Calculations on a Cl-on-F substitution (2-fold site) in tetragonal Ag5CaF8 [No. 82] (1 in 16) with r²SCAN yield a substitution energy of 1.15 eV. Calculations on a Ce-on-Ta substitution in orthorhombic O5Ta2 [No. 65] (1 in 12) with r²SCAN yield a cell length a of 3.876 Å, a cell length b of 13.18 Å, a length of lattice vector c of 3.894 Å, a doped-site bond distance d_avg, averaged over the 6 nearest neighbours of 2.202 Å and a relative change in mean atomic volume of 3.065 %. Calculations on the (1 0 0) surface plane of tetragonal Ge2HfSc2 [No. 127] (14.2 Å film) with HSEsol (remark: doubtful: it includes the strain energy of another functional's geometry) yield a surface energy σ of 2.08 J/m2. With r²SCAN, we obtain for monoclinic GeHfO8Ti2 [No. 6] a cell length a of 5.993 Å, a cell length b of 3.782 Å and a length of lattice vector c of 9.031 Å. With WC, we obtain for Heusler Co2MnSi [No. 225] (remark: doubtful: the average over energy may be far from the value at the Fermi level itself, and can even change the other way) a spin polarisation in the vicinity of the Fermi level of 71.30 %. Calculations on Pb substituting for Ag in orthorhombic AgCNS [Pnnm] (1 in 8) with PBEsol+D3(BJ) yield a total spin moment per cell of 1.001 Bohr magnetons and a maximum local spin moment of 0.254 Bohr magnetons. With WC, we obtain for Ge5SnSiC [Cm] an electronic DOS in a window of about ±0.4 eV centered on the Fermi energy of 0.159 states/eV per atom. Calculations on a Ni-on-Co substitution (3-fold site) in trigonal AgCo [No. 164] (25% Ni) with PBEsol+DMFT yield a largest persistent d-electron local moment in the paramagnet of 1.579 Bohr magnetons and a maximum short-time (τ = 0) d-shell moment of 1.851 Bohr magnetons.